Computed values

Task: estimate the DFT (r2SCAN) result for a neutral Rh vacancy in Mg2RhSi (P63/mmc) (32-atom cell).
Answer: N(E) within ~0.4 eV of E$_F$ 0.211 states/eV per atom

Task: estimate the r2SCAN+rVV10 result for a neutral P antisite on the S site in rhombohedral Cs$_3$PS$_3$ (R3m) (28 atoms/cell).
Answer: calculated E$_{gap}$ (HOMO-LUMO) 0.918 eV

Q: What does HISS give for a neutral missing Br atom in a sheet of RhPoBr (36 atoms/cell)?
A: The calculated largest energy gap near the Fermi level is 1.240 eV, the total magnetization of the cell is 1 μB and the highest spin magnetic moment among all atomic sites is 0.275 μB.

Q: What does TASK give for tetragonal PoGa$_2$Se$_4$ (I4/m)?
A: The calculated band gap E$_g$ is 2.4 eV.

Q: What does hybrid DFT (HSE06) give for tetragonal Hf-Ta-Ir compound Hf$_2$TaIr (P4/mmm)?
A: The calculated band gap E$_g$ is 0.0 eV.

Q: What does DD-r2SCANH give for Ba substituting for Lu (site 2 of 3) in YLuO3 (Cm) (1 in 6) (remark: doubtful)?
A: The calculated largest energy gap near the Fermi level is 3.198 eV.

Q: What does hybrid DFT (HSE06) give for a substitutional Ca impurity at the Mg site in hexagonal Mg-Ir-Cu-In compound Mg$_3$Ir$_2$CuIn$_3$ (P-62m) (substituted fraction x = 1/9)?
A: The substitutional energy is 0.1 eV.

Task: estimate the rVV10 result for trigonal NbCoTe$_2$ (niobium cobalt telluride) (P3m1).
Answer: harmonic mean of the directional hole effective masses 2.350 mₑ, polycrystalline shear modulus in the Voigt-Reuss-Hill approximation 21.79 GPa, VRH Young's modulus 56.87 GPa, elastic stiffness c11 138.6 GPa and elastic stiffness c12 60.59 GPa

Task: estimate the DFT-PBEsol result for Bi substituting for Si in SiP2O7 (P21/c) (1 in 4) (remark: doubtful).
Answer: substitutional energy 6.8 eV

Task: estimate the DFT-PBEsol result for a substitutional P impurity at the S site (site 2 of 4) in monoclinic Y$_5$S$_7$ (yttrium sulfide) (C2/m) (substituted fraction x = 1/21).
Answer: substitutional energy 1.9 eV

Task: estimate the TASK result for the monoclinic Sc-Fe-Bi compound Sc$_4$FeBi(010) surface (C2/c) (12.4 Å thick film).
Answer: N(E) within ~0.2 eV of E$_F$ 0.635 states/eV per atom

Q: What does DFT-PBEsol give for the tetragonal Zr-Nb-Mn compound ZrNb$_4$Mn$_5$(110) surface (P4/mmm) (6.5 Å thick film)?
A: The N(E) within ~0.2 eV of E$_F$ is 1.021 states/eV per atom, the spin polarisation near the Fermi level is -44.90 % and the highest spin magnetic moment among all atomic sites is 1.878 μB.

Task: estimate the DFT (r2SCAN) result for a substitutional S impurity at the O site (next to 2 Bi) in rhombohedral Bi$_6$MoO$_{12}$ (bismuth molybdenum oxide) (R-3) (substituted fraction x = 1/24) (remark: doubtful: the cells may differ in a second way, such as a distortion that only some of them made, so their differences needn't come from the stated change).
Answer: calculated largest energy gap near the Fermi level 2.129 eV and calculated E$_{gap}$ (HOMO-LUMO) 2.129 eV

Task: estimate the DFT-PBEsol result for tetragonal Ir-Ni-Cu-Al compound IrNi$_3$CuAl$_5$ (P4mm).
Answer: N(E) within ~0.2 eV of E$_F$ 0.327 states/eV per atom, polycrystalline shear modulus in the Voigt-Reuss-Hill approximation 85.86 GPa, VRH Young's modulus 221.6 GPa, elastic stiffness c11 257.7 GPa, elastic stiffness c12 132.8 GPa and elastic stiffness c13 147.0 GPa

Q: What does DFT-PBEsol give for the rhombohedral CsLaSTe(11-20) surface (R3m) (4.5 Å thick film)?
A: The E$_{surf}$ is 0.4 J/m^2.

Q: What does PET-OMAD-S+D3(BJ) (machine-learned potential) give for Al4Se3STe2 (Cm)?
A: The polycrystalline shear modulus in the Voigt-Reuss-Hill approximation is 21.02 GPa, the VRH Young's modulus is 50.38 GPa, the ω$_{max}$(Γ) of the simulation cell is 454.6 cm-1, the energy relative to the composition-weighted average of Al$_2$Se$_2$Te and Al$_2$S$_2$Te in their I41md forms is -0.030 meV atom⁻¹, the ν (Hill average) is 0.199 and the speed of sound (longitudinal, polycrystalline) is 3.677 km/s.